Simulation summary

We ran CCSD(T)//PBE0-D3(BJ) on the gas-phase reaction WCl5(NHtBu) → WCl5 + NHtBu (remark: not checked against measurements; spin-orbit coupling is treated only roughly) and found that its ΔH_diss(298 K) of the bond is 220.6 kJ mol⁻¹.
When the gas-phase reaction Mo(nPr)Cl5 → MoCl5 + nPr is calculated with ωB97M-V//PBE0-D3(BJ) (remark: unsure, as CCSD(T) disagrees), the ΔH_diss(298 K) of the bond is 59.0 kJ mol⁻¹, the reaction Gibbs free energy at 298 K and 1 bar is -2 kJ mol⁻¹, the reaction Gibbs free energy at 500 K and 1 bar is -42 kJ mol⁻¹ and the reaction Gibbs free energy at 700 K and 1 bar is -82 kJ mol⁻¹.
We ran CCSD(T)//PBE0-D3(BJ) on the gas-phase reaction TaEtCl4 → TaEtCl3 + Cl and found that its ΔH_diss(298 K) of the bond is 372.6 kJ mol⁻¹.
We ran r²SCAN-D4//PBE0-D3(BJ) on the gas-phase reaction AlH2(hmds) → AlH2 + hmds (hmds: bis(trimethylsilyl)amido) (remark: not checked against measurements) and found that its ΔH_diss(298 K) of the bond is 438.0 kJ mol⁻¹.
When the gas-phase reaction GaMe2(OSiH3) → GaMe(OSiH3) + Me is calculated with ωB97M(2)//PBE0-D3(BJ) (remark: not checked against measurements), the ΔH_diss(298 K) of the bond is 317.7 kJ mol⁻¹.
We ran ωB97M(2)//PBE0-D3(BJ) on the gas-phase reaction TeCl(SMe) → TeCl + SMe (remark: not checked against measurements; spin-orbit coupling is treated only roughly) and found that its ΔH_diss(298 K) of the bond is 217.3 kJ mol⁻¹.
We ran CCSD(T)//PBE0-D3(BJ) on the gas-phase reaction Si(NMe2)3(acac) → Si(NMe2)3 + acac (acac: acetylacetonato) (remark: not checked against measurements) and found that its ΔH_diss(298 K) of the bond is 427.7 kJ mol⁻¹.
We ran ωB97M(2)//PBE0-D3(BJ) on the gas-phase reaction Ru(CO)4(N2) → Ru(CO)3(N2) + CO (remark: this method missed its lab check) and found that its ΔH_diss(298 K) of the bond is 118.3 kJ mol⁻¹.